DFT results

r²SCAN on r²SCAN+rVV10 geometries gives a surface Hf atom (bonded to 6 O; 0.8 Å below the adsorbate-free surface's top heavy atom) beside intact adsorbed CHF3 on clean m-HfO2(001) (coverage 0.95 per nm²) (remark: the surface is metastable, as it has a lower form; a bond of the surface opens) a ground-state Bader charge of Hf of 2.64 e and a final-state Bader charge of Hf, including the core-hole charge of 2.78 e.

r²SCAN+rVV10//rev-vdW-DF2 predicts that adsorbed CH2CHCH on RhAl(110) (mixed Al/Rh termination, AlCl precoverage 5.9 nm⁻²) (1.01 nm² cell) (remark: the same calculation in rev-vdW-DF2 missed its lab check on clean surfaces; an adsorbed state may be short-lived) has a formation energy (reference species: CH4(g), H2(g)) of 4.66 eV and a change in adsorbate binding energy from the clean surface (positive = weakened, negative = strengthened) of 1.21 eV.

r²SCAN on HSE06 geometries predicts that the Li_{i}–Fe_{Ga} pair in gallium nitride (charge 0, spin 2, about Cs symmetry, nucleus: N with 1 Li at 1.89 Å, 3 Ga at 1.93 to 1.97 Å and 1 Fe at 2.15 Å, 2.15 Å from the atom with the most spin, mean of 2 alike) has a ¹⁴N NQCC of -1.07 MHz and an atomic spin population (Voronoi partitioning) of 0.062 electrons.

LAK on r²SCAN geometries gives a metal with a share of the trapped electrons at an O vacancy (charge 0) in amorphous In-Ga-Zn-O (In:Ga:Zn = 1:1:4) (remark: such values missed their lab check; a learned potential made the glass; some sites include a lasting rearrangement of the glass) a mean abs(C_Q) of ⁷¹Ga for 12 sites with Ga as that atom of 17.6 MHz, a minimum magnitude of C_Q(⁷¹Ga) over 12 such Ga sites of 8.5 MHz, a maximum magnitude of C_Q(⁷¹Ga) over 12 such Ga sites of 34.8 MHz and a std. dev. (1σ) of abs(C_Q) for ⁷¹Ga over 12 sites where the atom is Ga of 7.5 MHz.

rev-vdW-DF2 predicts that the reaction Hf(N(CH3)2)4* + H* → Hf(N(CH3)2)3* + HN(CH3)2* on Si-terminated HfSi(210) (axes b < c < a) (remark: this method missed its lab check; the saddle is only one stage's, and another may be higher; DFT didn't follow the whole path) has an Ea relative to separately adsorbed reactants of 1.03 eV.

HSE06 gives Ir_{In} in bixbyite indium(III) oxide (charge +3, spin 3/2, on the In site with 6 O at a mean 2.18 Å, about S6 symmetry, nucleus: In with 6 O at 2.12 to 2.29 Å, 6.11 Å from the atom with the most spin, mean of 6 alike) a CQ(¹¹⁵In) of 183 MHz, an asymmetry of the EFG tensor of 0.53 and an atomic spin population (Voronoi partitioning) of 0.000 electrons.

TASK on r²SCAN geometries gives ZnTe:Al (F-43m, N_Al = 5.6×10²⁰ cm⁻³, 3.12% of Zn sites) (periodic array of neutral dopants, at the undoped r2SCAN+rVV10 lattice, no spin-orbit coupling) (remark: not checked against measurements; the sampled k-points may miss some valleys) an EF − EC (undoped host with the same number of electrons in jellium) of 0.476 eV.

PBEsol predicts that Ca_{C} in carbon [Fd-3m] (neutral) (remark: rough, as its electronic state depends on the k-points; the force constants are rough; sensitive to a small gap between the defect's levels) has a k_stretch(Ca–C) for the 2 nearest C atoms of 25.0 eV/Å² and a spring constant for stretching between calcium and the 3rd to 4th closest carbon atoms of 19.1 eV/Å².

PBEsol on HSE06 geometries predicts that Be on Ga's site next to Sn on Ga's site in β-Ga2O3 [C2/m] (charge +1, spin 1/2, on the Ga site with 4 O at a mean 1.84 Å and the Ga site with 6 O at a mean 2.00 Å, about Cs symmetry, nucleus: Ga with 6 O at 1.92 to 2.10 Å, 2.1 Å from the atom with the most spin, mean of 2 alike) has a ⁶⁹Ga nuclear quadrupole coupling eQV_zz/h of 16.3 MHz and an atomic spin population (Voronoi partitioning) of -0.006 electrons.

LC-ωPBE-D3(BJ)/SMD//B3LYP-D4 predicts that Ga–P bond oxidation in Ga(OH)2(H2O)-PH2 (GaP cluster model) by aqueous H2O2 (1 further explicit water, etchant at 1 mol/L, multistep oxidation) (remark: this method missed its lab check; includes the metal's uptake of water; the metal may hold too few waters) has a Gibbs energy ΔG of the post-reactive complex relative to the reactants at infinite separation (25 °C) of -355.8 kJ mol⁻¹.

DD-PBE0 on HSE06 geometries gives the N_{O}–In_{Zn} pair in zinc oxide (charge +1, spin 1/2, about C1 symmetry, nucleus: N with 3 Zn at 1.98 to 2.12 Å and 1 In at 2.07 Å, part of the defect and with the most spin) an isotropic hyperfine parameter A_iso of ¹⁴N of 18.0 MHz, a ¹⁴N anisotropic hyperfine constant b (A∥ = a + 2b) of 31.9 MHz, a ¹⁴N NQCC of 5.21 MHz and an atomic spin population (Voronoi partitioning) of 0.694 electrons.

rev-vdW-DF2//r²SCAN+rVV10 gives 4H-SiC(000-1), with one H on each top C atom, after replacing 12.2 H per nm² by F (0.98 nm² cell) (remark: a rebuilt layer, which a real surface needn't reach; on the hexagonally stacked one of this polytype's two terraces; r2SCAN+rVV10 missed its lab check on level shifts) a shift of the vacuum level from the unmodified surface, relative to the potential deep in the slab of 4.19 eV.